First-principles data

Calculations on the initial uptake of MoOCl4 with no inhibitor on clean NiAl(110) vs. a-SiO2 with 4.1 OH/nm² (partial pressure of the precursor: 10 Pa) with transition-state theory on rev-vdW-DF2//r²SCAN+rVV10 (no better than guessing on published processes) (remark: this method missed its lab check on sticking probabilities; first steps on ideal surfaces, not a film's selectivity; one patch of a glass that a learned potential made; the slab has a lower form; this approach missed its lab check on selectivity; uptake on NiAl(110) may be too high) yield a base-10 logarithm of the NiAl(110)-to-SiO2 uptake rate ratio at 250 °C of 2.3, a base-10 logarithm of the NiAl(110)-to-SiO2 uptake rate ratio at 400 °C of 2.9 and a base-10 logarithm of the NiAl(110)-to-SiO2 uptake rate ratio at 550 °C of 3.1.